compound & symmetry & method & remark & result \\
\hline
SrAl2Te4 & P4/nbm & PET-OMAD-S (machine-learned potential) & - & polycrystalline shear modulus in the Voigt-Reuss-Hill approximation 16.63 GPa; E_Hill 41.05 GPa; C11 39.51 GPa; C12 17.89 GPa; C13 13.48 GPa; C33 67.22 GPa \\
Ba6Te2S3Se & C2 & PET-OMat-S (machine-learned potential) & - & polycrystalline shear modulus in the Voigt-Reuss-Hill approximation 20.15 GPa; E_Hill 50.56 GPa; ν_VRH 0.255; polycrystalline longitudinal sound velocity 3.652 km s⁻¹; speed of sound (shear waves, polycrystal) 2.095 km s⁻¹; Debye temperature (elastic) 206.4 K \\
Na2YCuI5Br & P1 & PET-OMat-S (machine-learned potential) & - & polycrystalline shear modulus in the Voigt-Reuss-Hill approximation 4.65 GPa; E_Hill 12.26 GPa; ν_VRH 0.318; polycrystalline longitudinal sound velocity 2.096 km s⁻¹; speed of sound (shear waves, polycrystal) 1.084 km s⁻¹; Debye temperature (elastic) 107.2 K \\
Mg2CdZnS4 & I-42m & PET-OMAD-S+D3(BJ) (machine-learned potential) & - & polycrystalline shear modulus in the Voigt-Reuss-Hill approximation 18.98 GPa; E_Hill 51.95 GPa; C11 81.13 GPa; C12 59.66 GPa; C13 58.14 GPa; C33 78.06 GPa \\
Zn2SiO4 & I-42m & SevenNet-0+D3(BJ) (machine-learned potential) & - & polycrystalline shear modulus in the Voigt-Reuss-Hill approximation 30.15 GPa; E_Hill 81.72 GPa; C11 118.4 GPa; C12 78.15 GPa; C13 84.51 GPa; C33 114.4 GPa \\
ordered HgSe0.5S0.5 & Cmmm & Stillinger-Weber (force field) & - & polycrystalline shear modulus in the Voigt-Reuss-Hill approximation 16.84 GPa; E_Hill 46.00 GPa; ω_max(Γ) of the simulation cell 438.6 1/cm; ΔH_mix relative to HgS (P42/mnm) and HgSe (P42/mnm) 1.954 meV atom⁻¹; ν_VRH 0.366; polycrystalline longitudinal sound velocity 3.276 km s⁻¹ \\
Hg8S6TeSe & Pm & Stillinger-Weber (force field) & - & polycrystalline shear modulus in the Voigt-Reuss-Hill approximation 21.85 GPa; E_Hill 58.68 GPa; ω_max(Γ) of the simulation cell 346.0 1/cm; ΔH_mix relative to Hg4S3Se (Pmn21) and Hg4S3Te (Pmn21) 1.532 meV atom⁻¹; ν_VRH 0.343; polycrystalline longitudinal sound velocity 3.408 km s⁻¹ \\
BaPt3Ni2 & P6/mmm & MACE-MPA-0 (machine-learned potential) & - & polycrystalline shear modulus in the Voigt-Reuss-Hill approximation 56.43 GPa; E_Hill 148.1 GPa; C11 191.6 GPa; C12 87.95 GPa; C13 99.59 GPa; C33 236.7 GPa \\
NbPd6Sn & P4/mmm & MACE-MPA-0 (machine-learned potential) & - & polycrystalline shear modulus in the Voigt-Reuss-Hill approximation 68.97 GPa; E_Hill 180.9 GPa; C11 244.5 GPa; C12 120.4 GPa; C13 122.2 GPa; C33 224.5 GPa \\
Y3PdNiCuAl3 & P-6 & PET-OMat-S (machine-learned potential) & - & polycrystalline shear modulus in the Voigt-Reuss-Hill approximation 26.12 GPa; E_Hill 71.08 GPa; C11 123.5 GPa; C12 47.68 GPa; C13 82.58 GPa; C33 92.78 GPa \\
Sc2Te3 & R-3c & PBEsol & - & polycrystalline shear modulus in the Voigt-Reuss-Hill approximation 24.50 GPa; E_Hill 63.49 GPa; C11 76.11 GPa; C12 32.98 GPa; C13 41.09 GPa \\
ordered GeI1.25Br0.75 & Cm & rVV10 & - & polycrystalline shear modulus in the Voigt-Reuss-Hill approximation 9.83 GPa; E_Hill 25.23 GPa; ω_max(Γ) of the simulation cell 169.8 1/cm; ΔH_mix relative to GeI2 (P-3m1) and GeBr2 (P-3m1) 6.804 meV atom⁻¹; ν_VRH 0.283 \\
TaNb2Mo5 & I4/mmm & PET-OMat-S (machine-learned potential) & - & polycrystalline shear modulus in the Voigt-Reuss-Hill approximation 77.16 GPa; E_Hill 207.6 GPa; C11 321.6 GPa; C12 199.4 GPa; C13 151.2 GPa; C33 368.8 GPa \\
AuIn3Sb2Te2 & P-4m2 & PBEsol & - & polycrystalline shear modulus in the Voigt-Reuss-Hill approximation 17.21 GPa; E_Hill 45.89 GPa; C11 73.16 GPa; C12 26.13 GPa; C13 38.66 GPa; C33 60.05 GPa \\
CaGe3S4 & Pm & r2SCAN+rVV10 & doubtful: this method may have relaxed the cell to another structure than the given one & polycrystalline shear modulus in the Voigt-Reuss-Hill approximation 29.42 GPa; E_Hill 72.55 GPa \\
HfGe2TiO8 & Cmmm & r2SCAN & - & polycrystalline shear modulus in the Voigt-Reuss-Hill approximation 130.1 GPa; E_Hill 330.6 GPa; ν_VRH 0.271; polycrystalline longitudinal sound velocity 7.897 km s⁻¹; speed of sound (shear waves, polycrystal) 4.426 km s⁻¹ \\